Computed values

| compound | system | method | remark | result |
|---|---|---|---|---|
| conversion of the ring species cyclo[C(CH2)CHCHCHCH]* to cyclo[C(CH)CHCHCHCH]* with release of H* onto Ir(111) | - | rev-vdW-DF2 | not checked against measurements | reaction energy at infinite separation of the adsorbed species 0.59 eV |
| the reaction CH3C(CH)CH3* → CH3C(C)CH3* + H* on Mo/N-terminated β-Mo2N(001) | - | r2SCAN+rVV10//rev-vdW-DF2 | not checked against measurements | reaction energy at infinite separation of the adsorbed species -0.41 eV |
| a-SiO2 with a surface fluorine concentration of 4.1 at./nm² | etch step (*O)SiF3 + HF(g) + NH3(g) → *OH + NH3(g) + SiF4(g) (HF breaking the last Si-O back bond, with NH3 as the proton's relay; once the site has reacted with 1 HF), four-coordinate Si site, Si-F = 1.56/1.57/1.57 Å and Si-O = 1.61 Å in the initial state, 1.61 Å bond dissociates, 1.45 nm² periodic cell | HSE06-D3(BJ)//r2SCAN+rVV10 with a ωB97M-V cluster correction | not checked against measurements; one patch of a glass that a learned potential made; one site of one small amorphous model; the surface is metastable, as it has a lower form | reaction energy from separated reactants to separated products -0.20 eV; adsorbed product complex energy with respect to the isolated reactants -1.23 eV; combined desorption energy of the two volatile products 1.03 eV |
| conversion of adsorbed CCHCHC and adsorbed oxygen into adsorbed CCHCC and adsorbed OH on W(110) | - | RPBE//rev-vdW-DF2 | not checked against measurements | reaction energy at infinite separation of the adsorbed species 1.34 eV |
| cleavage of adsorbed CHNH2 into adsorbed CNH2 and one H adatom on the Si-terminated (021) face of TiSi2 in the C49 structure (lattice constants ordered a < c < b) | - | r2SCAN+rVV10//rev-vdW-DF2 | not checked against measurements | reaction energy at infinite separation of the adsorbed species 0.08 eV |
| bare Cu(111) | reaction Hf(OtBu)4 → C16H35HfO4* + H* (by C-H scission; Hf(OtBu)4 = tetrakis(tert-butoxo)hafnium) at a full inhibitor layer of pyridine (bound by pyridine → C5H4N* + ½ H2; 4.7 per nm²), 1.48 nm² cell | optB88-vdW//r2SCAN+rVV10 | not checked against measurements; the inhibitors move aside, over an unknown barrier | reaction energy from the separated reactants to the adsorbed products 1.88 eV |
| clean Mo(110) surface | reaction MoO2Cl2 → MoOCl2* + O* at a full inhibitor layer of butylamine (bound by BuNH2 → C4H10N* + ½ H2; 5.9 per nm²), less one molecule per cell,, simulation cell cross-section 1.54 nm² | rev-vdW-DF2//r2SCAN+rVV10 | not checked against measurements; other bonds change too | reaction energy from the separated reactants to the adsorbed products -3.81 eV |
| (CH3)2NNH2* decomposition to N(CH3)2* and NH2* over the N-terminated (10-11) facet of epsilon-TaN | - | rev-vdW-DF2 | not checked against measurements | reaction energy at infinite separation of the adsorbed species -3.23 eV |
| clean Ru(0001) surface | reaction HfI4 → HfI3* + I*, simulation cell cross-section 1.01 nm² | RPBE//r2SCAN+rVV10 | not checked against measurements; other bonds change too | reaction energy to the adsorbed products relative to the separated reactants (annealed surface) -2.26 eV |
| reaction Al(EtCp)I* → Al(EtCp)* + I* on Al/Co-terminated CoAl(110) | - | RPBE//rev-vdW-DF2 | this method puts whole depositions too far uphill | reaction energy at infinite separation of the adsorbed species -0.98 eV |
| Si(100)-(2×1), with one F on each dimer atom | etch step (*Ge)2SiF2 → the surface without it + SiF2(g) (SiF2 leaving; once the site has reacted with 1 F2; Ge in place of three of the site's Si neighbours), 1.18 nm² cell | RPBE//r2SCAN+rVV10 | r2SCAN+rVV10 missed its lab check on desorption | reaction energy including product desorption 1.50 eV; energy change on desorption of the gaseous product -0.13 eV |
| Al(N(CH3)2)Br dissociation to Al(N(CH3)2) + Br on γ-TiAl(110) (Al-terminated, all species adsorbed) | - | rev-vdW-DF2 | this method puts whole depositions too far uphill | reaction energy at infinite separation of the adsorbed species 0.77 eV |
| the reaction MoOBr4* → MoOBr3* + Br* on Si-terminated tetragonal MoSi2(112) | - | rev-vdW-DF2 | this method puts whole depositions too far uphill; the surface itself rearranges | reaction energy at infinite separation of the adsorbed species -1.45 eV |
| surface reaction SiI3* → SiI2* + I* on the Ni-terminated δ-Ni2Si(100) surface (axes b < a < c) | - | RPBE//rev-vdW-DF2 | not checked against measurements; a bond is so stretched that an adsorbate may be little more than its pieces | reaction energy at infinite separation of the adsorbed species -0.58 eV |
| the reaction PF* → F* + P* on Rh(211) | - | r2SCAN+rVV10//rev-vdW-DF2 | not checked against measurements; the slab's lower magnetic state isn't used | reaction energy at infinite separation of the adsorbed species 0.00 eV |
| reaction Ti(N(CH3)2)* → Ti(CH3NCH2)* + H* on N/Ti-terminated TiN(100) | - | r2SCAN+rVV10//rev-vdW-DF2 | this method puts whole depositions too far uphill | reaction energy at infinite separation of the adsorbed species 0.65 eV |